First-principles data

Calculations on NaFePdF6 in #146 with r2SCAN+U yield a ΔH_f of -2.3 eV/atom. Calculations on MgRe4Si2 in #136 with DFT (PBEsol) yield a ΔH_f of -0.2 eV/atom. Calculations on zeta-V4C3 with r2SCAN meta-GGA yield a modulus of rigidity of 165.7 GPa and a Young's modulus (Y) of 413 GPa. With r2SCAN+rVV10, we obtain for Ga2ZrI6 in #148 a ΔH_f of -0.7 eV/atom.